formula, space group, case, theory, remark, result, experiment
Ru2Co7Rh3, P321, -, SevenNet-0 (machine-learned potential), -, ΔHf 0.10 eV/atom, -
ordered TiSi0.5Ge0.5, P-6m2, -, DFT-r2SCAN, doubtful, electronic DOS in a window of about ±0.2 eV centered on the Fermi energy 0.355 states/eV per atom, -
willemite-II silicon nitride, -, "germanium at the silicon position (Ge_{Si}), 1 in 12", HSE06@PBE, -, computed largest gap near EF 5.292 eV; computed E_LUMO − E_HOMO 5.292 eV, undoped Si3N4 (amorphous): band gap 5.0 eV (approximate value)
Ni5PtFeMn, Immm, "gold at the platinum position (Au_{Pt}), 1 in 4", DFT-r2SCAN, doubtful: it includes the strain energy of another functional's geometry, substitution energy 1.08 eV, -
NbSiC2, R3m, "(11-20) surface plane, 8.0 Å film", DFT (LDA), -, electronic DOS in a window of about ±0.2 eV centered on the Fermi energy 0.300 states/eV per atom, -
copper cobalt sulfide, I41/amd, "neutral cobalt on the copper site (Co_{Cu}), 28-atom cell, from the pure elements", MACE-MPA-0 (machine-learned potential), -, E_form -0.08 eV, -
CuAl2, P2/m, "(0 0 1) surface plane, 6.6 Å film", DFT-PBEsol, -, mean NN distance 2.629 angstrom; extent of the slab's atomic coordinates along the surface normal 4.649 angstrom; smallest interatomic separation 2.558 angstrom, -
NbWSe2Te2, P3m1, "bismuth at the niobium position (Bi_{Nb}), 1 in 4", PBE+D3(BJ), -, substitution energy 3.32 eV, -
trigonal tellurium, P3121, "neutral interstitial oxygen atom (O_{i}), 27-atom cell, from the pure elements", PBE+D3(BJ), doubtful, E_form -0.66 eV, -
ScZnInO4, R3m, -, DFT-PBE, without LO-TO splitting, highest Γ-point phonon frequency 596 cm⁻¹, -
OsMg2H6, Fm-3m, -, SevenNet-0+D3(BJ) (machine-learned potential), -, volume per atom 8.0 Å^3/atom, -
ordered Sn0.5Ge0.25Si0.25, R3m, "(11-20) surface plane, 6.5 Å film, hydrogen-capped", DFT-PBE, -, ionization potential 4.70 eV, -
ordered Ba0.5Sr0.5ZrO3, I-42m, "niobium at the zirconium position (Nb_{Zr}), 1 in 8", DFT-r2SCAN, -, cell parameter a 5.838 angstrom; length of lattice vector c 8.383 angstrom; ⟨d⟩ from the doped site to its 6 NNs 2.040 angstrom; relative change in volume per atom -0.698 %, -
MoW2N3, P-6m2, "neutral nitrogen monovacancy (V_{N}) (next to 3 Mo and 3 W), 24-atom cell, from the pure elements", SevenNet-0 (machine-learned potential), -, E_form 1.23 eV, -
SnCdSrH2, P3m1, "(11-20) surface plane, 14.2 Å film", DFT-r2SCAN, -, surface energy 0.54 J/m2, -
ordered CsPbBr2.5Cl0.5, I4/mmm, -, DFT-PBEsol, doubtful: the cell and its end members may not have kept one structure, enthalpy of mixing ΔH_mix from the Pm-3m end members CsPbBr3 and CsPbCl3 1.109 meV/atom, -